First-principles data

SevenNet-0 (machine-learned potential) run on ZrTaSi₄ [C2/m] finished: lowest optical phonon at the zone centre (negative if imaginary) = 62.54 cm⁻¹
DFT (PBE) run on MnCuPtGa [F-43m] finished: formation energy = -0.31 eV per atom
WC run on Ru₃Ni [P6̄m2], (0001) biaxial strain, ε = +2% finished: volume = 13.2 Å³ per atom
r2SCAN meta-GGA run on TiWAl₂ [I4/mmm] finished: volume = 15.4 Å³ per atom
LAK run on strontium hafnium oxide (SrHfO₃) [Imma] (remark: doubtful) finished: hole mass (harmonic mean over directions) = 2.200 m_e
DFT (PBE) run on hafnium(IV) sulfide (HfS₂) [P6₃/mmc] (remark: doubtful) finished: density of states within about 0.2 eV of the Fermi level = 0.112 states/eV per atom
DFT-LDA run on GeVCSn [R3m], at 4 GPa finished: volume = 16.2 Å³ per atom
DFT (PBEsol) run on Mg3Zn5O8 [P3m1], +2% biaxial strain in the (11-20) plane finished: calculated band gap = 0.99 eV
SevenNet-l3i5 (machine-learned potential) run on Sc₃C₂F [P3̄m1], P3̄m1 configuration, 33% heteroatomic pairs finished: volume = 13.4 Å³ per atom
DFT (PBEsol) run on Ti₂CrN₃ [Immm], biaxially strained by +1.6% in the (001) plane, cell otherwise fixed finished: density of states within about 0.2 eV of the Fermi level = 0.392 states/eV per atom, spin polarisation near the Fermi level = -16.28 %, largest spin moment on one atom = 2.057 μB, mean in-plane stress, positive in tension = 10.43 GPa
PBE+D3(BJ) run on AuTeI [P2₁/c], biaxially strained by +3% in the (010) plane, cell otherwise fixed finished: mean distance to the nearest neighbour = 2.690 Å, shortest distance from Te to its first shell of neighbours = 2.677 Å, longest distance from Te to its first shell of neighbours = 2.720 Å
r2SCAN meta-GGA run on HfZrTi2Si8 [Cm], +1% biaxial strain in the (001) plane finished: density of states within about 0.4 eV of the Fermi level = 0.260 states/eV per atom